Computed values

r²SCAN predicts that Zn3MgSr [I-4m2, #119] has a resistivity from phonons at 300 K (in the basal plane) of 13.38 μΩ cm, a resistivity from phonons at 300 K (along c) of 15.59 μΩ cm, an electron-phonon coupling constant λ of 0.482 and an electrons' mean free path at 300 K of 7.534 nm.

r²SCAN predicts that NbZr [P4/nmm, #129] has a resistivity from phonons at 300 K (in the basal plane) of 40.42 μΩ cm, a resistivity from phonons at 300 K (along c) of 67.98 μΩ cm, an electron-phonon coupling constant λ of 1.432 and an electrons' mean free path at 300 K of 1.642 nm. As measured, Nb0.5Zr0.5 (alloy, Im-3m) has a resistivity of 63 μΩ cm (polycrystal, 273 K, alloy wire). As measured, Nb0.5Zr0.5 (alloy, bcc, Im-3m) has an electron–phonon coupling constant of 0.88 (by McMillan's formula).